Within r2SCAN+rVV10, chalcopyrite CuInTe$_{2}$ (at T = 300 K) is found to have a cubic-to-harmonic force ratio in percent at classical thermal displacements of 22, a percentage share of four-phonon interactions in the scattering of heat-conducting phonons of 18 and a percentage of lattice thermal conductivity from wave-like tunnelling of 2.